Computed values

Q: What does r²SCAN ΔSCF on r²SCAN+rVV10 geometries give for an O atom (bonded to H and C, and to La of the surface; donating an H bond to O) of intact adsorbed iPrOH on clean h-La2O3(0001) surface (coverage 0.83 per nm²) (remark: not checked against measurements; a little less sure, as it converged slowly)?
A: The core-level O 1s binding-energy shift (relative to O bonded to H and C in gaseous iPrOH) is -1.81 eV and the final-state (screening) part of the O 1s shift (relative to O bonded to H and C in gaseous iPrOH) is -1.84 eV.

Task: estimate the HSE06 ΔSCF result for an O atom (bonded to 4 Al at 1.94 to 2.17 Å; 2.7 Å from the defect's centre; 2.0 Å into the amorphous Al2O3 from the interface) at an O vacancy (charge +2; 1.9 Å into the amorphous Al2O3 from the interface) in a stack of amorphous Al2O3 film on amorphous InGa3Zn2O8 (remark: atoms' shifts narrowly missed their lab check; one small model of the interface).
Answer: core-level O 1s binding-energy shift (relative to the same atom without the defect) 1.20 eV

Q: What does HSE06 ΔSCF on HSE06+D3(BJ) geometries give for an O atom (bonded to 3 Hf at 2.07 to 2.24 Å; 0.0 Å from the defect's centre; 1.5 Å into the amorphous HfO2 from the interface) at an O dangling bond (backed by three Hf) (charge -1; 1.5 Å into the amorphous HfO2 from the interface) in a stack of amorphous HfO2 on single-layer MoS2 (remark: atoms' shifts narrowly missed their lab check; one small model of the interface)?
A: The core-level O 1s binding-energy shift (relative to the same atom without the defect) is -2.46 eV.

Q: What does HSE06 ΔSCF give for an O atom (bonded to 1 H at 0.97 Å, 1 Si at 1.71 Å and 1 Ga at 2.00 Å; 1.7 Å from the defect's centre; 0.9 Å into the amorphous SiO2 from the interface) at a Ga dangling bond (backed by three N) with added H (charge +2; 0.3 Å into the amorphous SiO2 from the interface) in a stack of SiO2/GaN(1-100) interface (remark: atoms' shifts narrowly missed their lab check; one small model of the interface; the passivant doesn't stay bonded at the defect; a bond of the stack has broken; the defect has rebonded away from its first site)?
A: The core-level O 1s binding-energy shift (relative to the mean line inside the amorphous SiO2 without the defect) is 3.17 eV.

Task: estimate the r²SCAN ΔSCF result for a hydroxyl's O at interstitial H (charge +1) in amorphous In-Ga oxide (In:Ga = 2:1) (remark: a learned potential made the glass; without the cell's charged background, about 0.2 eV higher per unit of positive charge; some sites include a lasting rearrangement of the glass).
Answer: core-level O 1s binding-energy shift (relative to its element's mean in the defect-free film, mean over the 3 sites where it's bonded to 1 In and 1 Ga) 1.41 eV and core-level O 1s binding-energy shift (relative to its element's mean in the defect-free film, mean over the 7 sites where it's bonded to 1 In and 2 Ga) 1.68 eV

Task: estimate the r²SCAN ΔSCF on HSE06 geometries result for an O atom (bonded to 2 Hf at 1.95 to 1.97 Å with an angle of 112°; 4.5 Å from the defect's centre; 0.3 Å into the monoclinic HfO2 from the interface) at interstitial H (charge -1; 4.1 Å into the amorphous SiO2 from the interface) in a stack of monoclinic-phase (001) HfO2 on top of a-SiO2 (remark: atoms' shifts narrowly missed their lab check; one small model of the interface).
Answer: core-level O 1s binding-energy shift (relative to the same atom without the defect) -2.45 eV

Q: What does HSE06 ΔSCF on r²SCAN geometries give for an O atom (of a hydroxyl; neighbours In at 2.23 Å (which has 5 O), In at 2.31 Å (5 O), In at 2.38 Å (5 O); H at 0.980 Å; 0.98 Å from the defect) at interstitial H (charge +1; as a hydroxyl; nearest metals In at 2.6 Å, In at 2.7 Å, In at 2.8 Å, In at 2.9 Å and In at 2.9 Å) in am-In2O3 (remark: a learned potential made the glass; without the cell's charged background, about 0.2 eV higher per unit of positive charge)?
A: The core-level O 1s binding-energy shift (relative to its element's mean in the defect-free film) is 1.59 eV.

Q: What does r²SCAN ΔSCF on r²SCAN+rVV10 geometries give for an O atom (bonded to H and C, and to 2 Ta of the surface) of intact adsorbed HCOOH on bare Ta(110) surface (coverage 0.81 per nm²) (remark: not checked against measurements)?
A: The core-level O 1s binding-energy shift (relative to O bonded to H and C in gaseous HCOOH, after adding the adsorbate-free surface's work function) is -1.64 eV, the initial-state part of the O 1s shift (relative to O bonded to H and C in gaseous HCOOH, after adding the adsorbate-free surface's work function) is 2.17 eV and the final-state (screening) part of the O 1s shift (relative to O bonded to H and C in gaseous HCOOH, after adding the adsorbate-free surface's work function) is -3.81 eV.

Q: What does HSE06 ΔSCF on r²SCAN geometries give for an O atom (neighbours Ga at 1.87 Å (which has 5 O), Ga at 1.97 Å (4 O), In at 2.03 Å (6 O); 3.56 Å from the defect) at an O vacancy (charge 0; the missing O was bonded to 4 Ga; nearest metals Ga at 1.9 Å, Ga at 1.9 Å, Ga at 2.4 Å, Ga at 2.8 Å and Ga at 3.1 Å) in amorphous oxide of In and Ga in the atomic ratio 1:5 (remark: not checked against measurements; a learned potential made the glass; includes a lasting rearrangement of the glass)?
A: The core-level O 1s binding-energy shift (relative to its element's mean in the defect-free film) is -0.82 eV.

Task: estimate the r²SCAN ΔSCF on HSE06 geometries result for an O atom (bonded to 3 Al at 1.77 to 1.87 Å; 2.7 Å from the defect's centre; 2.2 Å into the amorphous Al2O3 from the interface) at an O vacancy with added F (charge +1; 0.9 Å into the amorphous Al2O3 from the interface) in a stack of Al2O3/In0.5Ga0.5As(001) stack (As-terminated substrate) (remark: atoms' shifts narrowly missed their lab check; one small model of the interface; the alloy is an ordered stand-in).
Answer: core-level O 1s binding-energy shift (relative to the same atom without the defect) 0.96 eV

Q: What does r²SCAN ΔSCF give for a P–vacancy defect pair (P_Si–V_Zr) in zircon-type ZrSiO4 (charge -3, atom: O with 1 Si at 1.59 Å and 1 Zr at 2.06 Å, 2.2 Å from the defect) (remark: such values missed their lab check)?
A: The core-level O 1s binding-energy shift (relative to the perfect crystal) is -2.01 eV, the initial-state part of the O 1s shift (relative to the perfect crystal) is -2.05 eV and the final-state (screening) part of the O 1s shift (relative to the perfect crystal) is 0.04 eV.

Q: What does PBEsol ΔSCF on HSE06 geometries give for an O atom (bonded to 1 Ga at 1.97 Å, 2 Zn at 1.99 to 2.04 Å and 1 In at 2.36 Å; 2.9 Å from the defect's centre; 3.3 Å into the amorphous InGaZnO4 from the interface) at Cu on Ga's site with added H (charge -1; 3.7 Å into the amorphous InGaZnO4 from the interface) in a stack of a-SiO2/a-InGaZnO4 stack (model 2) (remark: atoms' shifts narrowly missed their lab check; one small model of the interface; includes a wider rearrangement of the stack; a lower structure may be missing)?
A: The core-level O 1s binding-energy shift (relative to the same atom without the defect) is 0.22 eV, the initial-state part of the O 1s shift (relative to the same atom without the defect) is 0.47 eV and the final-state (screening) part of the O 1s shift (relative to the same atom without the defect) is -0.25 eV.